DFT results

At the RPBE//rev-vdW-DF2 level, detachment of the C(CH2CH2)CHCHCHCHCH ring from Ru(cyclo[C(CH2CH2)CHCHCHCHCH])(CH2CHCHCH2)* on Ru(10-15), with the ring and Ru(CH2CHCHCH2) both remaining adsorbed (remark: this method puts whole depositions too far uphill; a bond is so stretched that an adsorbate may be little more than its pieces) shows an energy of reaction with all species adsorbed separately of -0.81 eV.